Computed values

When Sr3Ca3P4 [P3m1] (gap: HSE06, wavelength: 589, thickness: 500) is calculated with r2SCAN with independent particles and HSE06's gap, where absorption reaches 1 per μm (remark: by direct transitions alone, 0.18 eV above the indirect gap), the photon energy at α = 1 × 10⁴ cm⁻¹ is 2.54 eV.
When TbNiAl$_2$ [#63] is calculated with r2SCAN meta-GGA, the shear modulus G is 62 GPa and the Young's modulus E is 153 GPa.
When Na$_3$MoO$_3$N [#31] is calculated with r2SCAN meta-GGA, the net magnetization is 0.00 Bohr magnetons per atom.
When AlCrF$_6$ [#148] is calculated with r2SCAN+U, the computed smallest valence-to-conduction band separation at the same k-point is 3.87 eV.
When Ca$_2$PbI$_6$ [#84] is calculated with r2SCAN meta-GGA, the cell volume per atom is 60.5 Å³/atom.
When Sb$_4$TeSe$_2$ [#166] is calculated with HSE06 hybrid DFT, the computed band gap E$_g$ is 0.00 eV.
We ran DFT (PBE) on EuF2 [Fm-3m] and found that its net magnetization is 2.33 Bohr magnetons per atom.
When Ni$_3$Zr$_4$S$_8$ [#156] is calculated with HSE06 hybrid DFT, the computed smallest valence-to-conduction band separation at the same k-point is 1.08 eV.